Computed values

r2SCAN run on amorphous In-Ga-Zn oxide (In:Ga:Zn = 1:2:1), Ga atom (neighbours O at 1.88, 1.89 and 1.91 Å; nearest metal Zn at 2.82 Å; 1.59 Å from the defect) with the most spin in its sphere at an O vacancy (charge +1; the missing O was bonded to 1 In and 2 Ga; nearest metals Ga at 1.6 Å, Ga at 2.8 Å, In at 2.8 Å, In at 2.9 Å and Zn at 3.2 Å) (remark: not checked against measurements; a learned potential made the glass; this method's Ga and In couplings were 30 to 70% too small in two measured radicals; the isotropic part lacks core polarization; this form is never the stable one in HSE06) finished: Fermi contact term of the ⁶⁹Ga nucleus = 3179 MHz, ⁶⁹Ga hyperfine tensor eigenvalue closest to zero = 3101 MHz, ⁶⁹Ga HFC tensor principal value of intermediate magnitude = 3103 MHz, ⁶⁹Ga hyperfine tensor eigenvalue of greatest magnitude = 3334 MHz